Calculated properties

* low-density amorphous InGaZnO4 (mass density 5.24 g/cm³) containing an H_i defect, sample #4, 168 atoms: HISS + transition-state theory with r²SCAN prefactors (remark: a learned potential made the glass; the activation energy is too high, to judge by measurements; the highest saddle's energy is only estimated) activation energy of diffusion for the defect in the +1 charge state, 100–400 °C 1.32 eV, base-10 logarithm of the diffusivity prefactor D0 in cm²/s in the +1 charge state, 100–400 °C -2.8